DFT results

Within r²SCAN+rVV10, Hf2CrIn [P4/mmm] (+0.8% uniaxial strain along [100]) is found to have a calculated electronic band gap of 0.00 eV.

Pt₂Zr [Immm, orthorhombic] (at the lattice parameters of NbPt₂) was studied in TM, where its calculated electronic band gap equals 0.00 eV.

Within hybrid DFT (HSE06), BrCoF [P2₁/m, monoclinic] is found to have a calculated electronic band gap of 3.52 eV.

Within hybrid DFT (HSE06), LaCuAl3 [I4mm] is found to have a calculated electronic band gap of 0.00 eV.

zinc-blende CSn was studied in DSH, where its calculated electronic band gap equals 1.35 eV.

As₃GaIn₅PSb₂ [P1, triclinic] ((010) biaxial strain, ε = -2.4%) was studied in SCAN+rVV10, where its calculated electronic band gap equals 0.00 eV.

AlIn₄N₃P₂ [Imm2, orthorhombic] was studied in SCAN, where its calculated electronic band gap equals 0.00 eV.

Within BEEF-vdW, BeH₂ [I4̄2d, tetragonal] (ε_[100] = -2.4%, uniaxial) is found to have a calculated electronic band gap of 5.49 eV.

Experiment gives ZnSnAs2 (chalcopyrite, I-42d) at ambient pressure a band gap of 0.73 eV (300 K). Within B3PW91, chalcopyrite ZnSnAs2 [I-42d] (at 2 GPa) is found to have a calculated electronic band gap of 1.04 eV.

Al5P4As [Imm2] was studied in hybrid DFT (HSE06), where its calculated electronic band gap equals 2.14 eV.

Within WC, VRuAuZn [F-43m] is found to have a calculated electronic band gap of 0.00 eV.

Cl₄CsKPd [Pmmm, orthorhombic] ((001) biaxial strain, ε = +1.5%) was studied in BEEF-vdW, where its calculated electronic band gap equals 1.46 eV.

Experimentally, unstrained MgSe (zinc blende, F-43m) has a band gap of 4.05 eV (300 K). Within evGW0@PBEsol, wurtzite MgSe ((0001) biaxial strain, ε = -1%) is found to have a calculated electronic band gap of 4.44 eV.

Ge₂PdY [R3̄m, rhombohedral] was studied in HSEsol, where its calculated electronic band gap equals 0.00 eV.

ScNaSSe [R3m] was studied in hybrid DFT (HSE06), where its calculated electronic band gap equals 2.60 eV.

As₂Cd₂CuO₈ [P1̄, triclinic] was studied in TPSSh, where its calculated electronic band gap equals 2.63 eV.

Within hybrid DFT (HSE06), InB3As2SbP [Pm] is found to have a calculated electronic band gap of 0.00 eV.

Within hybrid DFT (HSE06), O₈PSr₃V [R3m, rhombohedral] (under an applied pressure of 5 GPa) is found to have a calculated electronic band gap of 5.74 eV.

MnSnS4 [P2/m] (+4.5% shear strain between [010] and [001]) was studied in optB88-vdW, where its calculated electronic band gap equals 0.00 eV.

Within DD-r²SCANH, Zn4SSe3 [P-43m] (at 6 GPa) is found to have a calculated electronic band gap of 3.23 eV.

La₂Pt₃Si [Pmm2, orthorhombic] was studied in hybrid DFT (HSE06), where its calculated electronic band gap equals 0.00 eV.

Within M06-SX, ordered MgS₀.₅Te₀.₅ [R3m, rhombohedral] is found to have a calculated electronic band gap of 2.43 eV.

BiSbSe₆Sn₃ [P312, trigonal] was studied in hybrid DFT (HSE06), where its calculated electronic band gap equals 0.00 eV.

Within HSE03, Mg4CuGa [I422] (+1.5% biaxial strain in the (100) plane) is found to have a calculated electronic band gap of 0.00 eV.